## Mo(110) surface with a 1/2 ML (2×1) oxygen overlayer in threefold sites, surface Mo atom (bonded to O and 10 Mo, and to O of the adsorbate; 1.2 Å below the adsorbate-free surface's top heavy atom; one of 2 alike) beside reacted hexafluoroacetylacetone (enol) (split into C5HF6O2 (on Mo) and H (on O)), areal coverage of 0.89 per square nanometer
RPBE ΔSCF on r²SCAN+rVV10 geometries results
remark: its lab check passed, but had no case like this; other products may be lower
Mo 3d5/2 binding energy (referenced to the Fermi level, calibrated to one measured line): 228.09 eV
ΔBE(Mo 3d5/2) vs. the substrate peak: 0.19 eV